We ran r²SCAN+rVV10 on the etch step (*O)SiF3 + H2(g) → *OH + SiHF3(g) (H2 breaking the last Si-O back bond; once the site has reacted with 2 HF) on OH-terminated amorphous SiO₂ (4.1 OH nm⁻²) (at the Si that starts bonded to F at 1.56, F at 1.57, F at 1.57 and O at 1.60 Å, whose 1.60 Å bond breaks, 1.45 nm² cell) (remark: one patch of a glass that a learned potential made; one site of one small amorphous model; the surface is metastable, as it has a lower form) and found that its highest occupied level of the slab (before the step, relative to vacuum) is -8.19 eV, its lowest unoccupied level of the slab (before the step, relative to vacuum) is -1.76 eV and its change in the cell's outward dipole (at the transition state, from the surface before the step) is -0.34 e Å. We ran r²SCAN+rVV10 on the etch step (*Si)2(*SiH)Si(NH2) + HF(g) → (*Si)2SiF(NH2) + *SiH2 (HF breaking the Si-Si dimer bond) on NH₂/H-terminated Si(100)-(2×1) (one of each per dimer, all NH₂ on one side of the row) (1.18 nm² cell) (remark: its k-points omit Γ, so the gap may be too wide) and found that its highest occupied level of the slab (before the step, relative to vacuum) is -4.53 eV and its lowest unoccupied level of the slab (before the step, relative to vacuum) is -3.02 eV. When the etch step (*N)2(*NH)Ti(NH2) + HF(g) + H2O(g) → (*N)2(*NH)TiF + H2O(g) + NH3(g) (HF replacing NH2, with H2O as the proton's relay; Ti in place of the reacting Si atom) on β-Si3N4(0001) with 6.0 NH2 and 6.0 NH per nm² (1.50 nm² cell) is calculated with r²SCAN+rVV10, the highest occupied level of the slab (before the step, relative to vacuum) is -4.27 eV, the lowest unoccupied level of the slab (before the step, relative to vacuum) is -1.27 eV, the highest occupied level of the slab (after the step, with any gaseous product gone, relative to vacuum) is -4.51 eV and the lowest unoccupied level of the slab (after the step, with any gaseous product gone, relative to vacuum) is -1.59 eV.